Calculated properties

According to LC-ωPBE-D3(BJ)/SMD//B3LYP-D4 with no outer waters, the aqueous conversion of [Mn(C3H2O4)(OH)(H2O)3]⁻ (trigonal bipyramidal, sextet, ligand bound by 1 carboxyl O) to [Mn(C3H2O4)(OH)(H2O)]⁻ (tetrahedral, sextet, ligand bound by 2 carboxyl O) (balanced by liquid water; ligand, in any protonation state: malonate) (remark: not checked against measurements) has a standard Gibbs energy change at 25 °C of -24.1 kJ/mol.

At the LC-ωPBE-D3(BJ)/SMD//B3LYP-D4 with no outer waters level, the aqueous conversion of [Ag(C2O4)2]³⁻ (roughly T-shaped, singlet, ligand bound by 3 carboxyl O) to [Ag(C2O4)2]³⁻ (tetrahedral, singlet, ligand bound by 4 carboxyl O) (ligand, in any protonation state: oxalate) (remark: not checked against measurements) shows a standard Gibbs energy change at 25 °C of -1.7 kJ/mol.

According to r²SCAN-D4/SMD//B3LYP-D4 with no outer waters, the aqueous conversion of [Ta(C3H4O3)(OH)4]⁻ (distorted octahedral, singlet, ligand bound by 1 alcohol O and 1 carboxyl O) to [TaO(C3H4O3)(OH)2]⁻ (square pyramidal, singlet, ligand bound by 1 alcohol O and 1 carboxyl O) (balanced by liquid water; ligand, in any protonation state: L-lactate) (remark: not checked against measurements) has a standard Gibbs energy change at 25 °C of 15.0 kJ/mol.

At the PBE0-D3(BJ)/SMD//B3LYP-D4 with no outer waters level, the aqueous conversion of [Cu(H2O2)(O2)(H2O)4]⁺ (octahedral, triplet, ligand bound by 1 O and 1 OH, protonated at O and coordinated O) to [Cu(H2O2)(O2)(H2O)3]⁺ (octahedral, singlet, ligand bound by 2 O and 1 OH, protonated at O and coordinated O) (balanced by liquid water; ligand, in any protonation state: peroxide) (remark: not checked against measurements; a ligand is largely a radical, so the oxidation state is only formal) shows a standard Gibbs energy change at 25 °C of 80.5 kJ/mol.

According to ωB97M-V/SMD//B3LYP-D4 with no outer waters, the aqueous conversion of [RuO2(C4H4O6)(H2O)] (trigonal bipyramidal, triplet, ligand bound by 1 alcohol O and 1 carboxyl O, protonated at alcohol O and carboxyl O) to [RuO2(C4H4O6)(H2O)2] (octahedral, triplet, ligand bound by 1 alcohol O and 1 carboxyl O, protonated at alcohol O and carboxyl O) (balanced by liquid water; ligand, in any protonation state: L-tartrate) (remark: not checked against measurements) has a standard Gibbs energy change at 25 °C of 17.8 kJ/mol.

According to PBE0-D3(BJ)/SMD//B3LYP-D4 with no outer waters, the aqueous conversion of [Zn(C6H8N3O2)(H2O)3]⁺ (octahedral, singlet, ligand bound by 1 amine N, 1 carboxyl O and 1 ring N, protonated at ring N) to [Zn(C6H8N3O2)(H2O)2]⁺ (square pyramidal, singlet, ligand bound by 1 amine N, 1 carboxyl O and 1 ring N, protonated at ring N) (balanced by liquid water; ligand, in any protonation state: L-histidinate) (remark: not checked against measurements) has a standard Gibbs energy change at 25 °C of -1.6 kJ/mol.

At the r²SCAN-D4/SMD//B3LYP-D4 with no outer waters level, the aqueous conversion of [Sc(SO4)(OH)(H2O)5] (pentagonal bipyramidal, singlet, ligand bound by 1 sulfuryl O) to [Sc(SO4)(OH)(H2O)4] (octahedral, singlet, ligand bound by 1 sulfuryl O) (balanced by liquid water; ligand, in any protonation state: sulfate) (remark: not checked against measurements) shows a standard Gibbs energy change at 25 °C of -16.1 kJ/mol.

According to LC-ωPBE-D3(BJ)/SMD//B3LYP-D4 with no outer waters, the aqueous conversion of [Mn(C6H5O2)(H2O)4]⁺ (octahedral, sextet, ligand bound by 1 phenolic O and 1 phenolic OH, protonated at coordinated phenolic O) to [Mn(C6H5O2)(H2O)3]⁺ (trigonal bipyramidal, sextet, ligand bound by 1 phenolic O and 1 phenolic OH, protonated at coordinated phenolic O) (balanced by liquid water; ligand, in any protonation state: catecholate) (remark: not checked against measurements) has a standard Gibbs energy change at 25 °C of 10.9 kJ/mol.

According to LC-ωPBE-D3(BJ)/SMD//B3LYP-D4 with no outer waters, the aqueous conversion of [Y(C2O4)(OH)(H2O)5] (dodecahedral, singlet, ligand bound by 2 carboxyl O) to [Y(C2O4)(OH)(H2O)4] (pentagonal bipyramidal, singlet, ligand bound by 2 carboxyl O) (balanced by liquid water; ligand, in any protonation state: oxalate) (remark: not checked against measurements) has a standard Gibbs energy change at 25 °C of -13.9 kJ/mol.

According to ωB97M-V/SMD//B3LYP-D4 with 12 explicit outer waters and a learned potential's vibrations, the aqueous conversion of [Fe(NH2OH)2(H2O)4]²⁺ (octahedral, quintet, ligand bound by 1 O on N and 1 amine N, protonated at O on N and amine N) to [Fe(NH2OH)2(H2O)4]²⁺ (octahedral, quintet, ligand bound by 2 O on N, protonated at amine N ×2) (ligand, in any protonation state: hydroxylamine) (remark: not checked against measurements; unsure by about 10 kJ/mol) has a standard Gibbs energy change at 25 °C of 7.0 kJ/mol.

At the r²SCAN-D4/SMD//B3LYP-D4 with no outer waters level, the aqueous conversion of [In(C6H4O2)3]³⁻ (distorted octahedral, singlet, ligand bound by 6 phenolic O) to [In(C6H4O2)2(C6H5O2)(OH)]³⁻ (octahedral, singlet, ligand bound by 5 phenolic O, protonated at phenolic O) (balanced by liquid water; ligand, in any protonation state: catecholate) (remark: not checked against measurements) shows a standard Gibbs energy change at 25 °C of 27.0 kJ/mol.

At the LC-ωPBE-D3(BJ)/SMD//B3LYP-D4 with no outer waters level, the aqueous conversion of [Hg(C2O4)(OH)(H2O)]⁻ (distorted seesaw, singlet, ligand bound by 2 carboxyl O) to [Hg(C2O4)(OH)]⁻ (T-shaped, singlet, ligand bound by 2 carboxyl O) (balanced by liquid water; ligand, in any protonation state: oxalate) (remark: not checked against measurements) shows a standard Gibbs energy change at 25 °C of -8.7 kJ/mol.